Simulation summary

clean α-Al<sub>2</sub>O<sub>3</sub>(0001) slab, surface Al atom (bonded to 3 O, and to Cl of the adsorbate; 0.3 Å above the adsorbate-free surface's top heavy atom) beside reacted GeCl4 (split into Cl3Ge (on Al and O) and Cl (on Al)), surface coverage 0.73 nm⁻²
functional: r²SCAN on r²SCAN+rVV10 geometries
remark: other products may be lower
Bader charge of Al (ground state): 2.46 e
Bader charge of Al (with the core hole, counting its charge): 2.88 e

wurtzite AlN, H interstitial defect (H<sub>i</sub>), charge +1, atom: Al with 4 N at 1.83 to 2.09 Å and 3 Al at 2.59 Å, 2.0 Å from the defect
functional: r²SCAN
Bader charge of Al (ground state): 2.38 e
change in the Bader charge of Al (from the perfect crystal): -0.02 e

bare NiAl(110) surface, surface Al atom (bonded to 6 Ni and 2 Al, and to F of the adsorbate; 0.2 Å above the adsorbate-free surface's top heavy atom; one of 2 alike) beside intact adsorbed SiF4, surface coverage 1.08 nm⁻²
functional: r²SCAN on r²SCAN+rVV10 geometries
remark: partly dissociated, with a bond stretched by over 18%
Bader charge of Al (ground state): 1.82 e
Bader charge of Al (with the core hole, counting its charge): 0.52 e